Calculated properties

DFT (LDA) gives Ba2 H2 Se1 [I4/mmm, no. 139] a volume of 22.4 Å³ per atom.
HSE06+D3(BJ) gives BiSbTe [C2/m] (at 1 GPa) (remark: without LO-TO splitting) a highest zone-center phonon frequency of 149 cm⁻¹.
r2SCAN+D4 gives Br1 Cd4 Cl7 [Pm, no. 6] a formation energy of -1.39 eV per atom.
DFT-HSE06 predicts that Rb2TaCl6 [Fm-3m] has a density of states within about 0.2 eV of the Fermi level of 1.003 states/eV per atom.
In the lab, unstrained AlSb (F-43m) shows a band gap of 1.6 eV (300 K). DFT-HSE06 predicts that zinc-blende aluminum antimonide (-1% uniaxial strain along [110]) has a computed band gap of 1.70 eV.
DFT (LDA) gives As1 Hg2 I2 [P-1, no. 2] (at 4 GPa) a volume of 26.0 Å³ per atom.
SevenNet-l3i5 (machine-learned potential) gives Ge1 O6 Si1 Sn1 [P312, no. 149] (-4.5% biaxial strain in the (0001) plane, other dimensions held) an energy relative to the unstrained cell of 68.64 meV/atom and a mean in-plane stress, positive in tension of -26.89 GPa.
DFT-PBEsol predicts that Al2 B1 Ga2 P5 [R3m, no. 160] has a volume of 18.5 Å³ per atom.
PBEsol+D3(BJ) gives the sodium gold oxide Na3AuO [Pm-3m, no. 221] (+3% biaxial strain in the (001) plane) a computed smallest direct gap of 0.962 eV.
DFT-PBEsol predicts that La2NiZn [Amm2] has a lowest optical phonon at the zone centre (negative if imaginary) of 49.17 cm⁻¹.
DFT-r2SCAN gives the scandium indium fluoride ScInF4 [C2/c, no. 15] a lowest optical phonon at the zone centre (negative if imaginary) of 34.96 cm⁻¹, a mean electronic relative permittivity of 3.188 and a long-wavelength refractive index (mean over directions) of 1.785.
DFT-PBEsol predicts that CdGa2Te2Se2 [C2] has a formation energy of -0.45 eV per atom.